Q: What does PBE+D3(BJ) give for MgPb5Se3Te3 (space group P3m1)?
A: The hole effective mass (harmonic mean over directions) is 0.511 mₑ.

Q: What does rev-vdW-DF2 give for C1 Si1 Sn2 (space group R3m) (4 GPa)?
A: The N(E) within ~0.2 eV of EF is 0.369 states/eV per atom and the Fermi velocity averaged over the Fermi surface is 7.619 10⁵ m/s.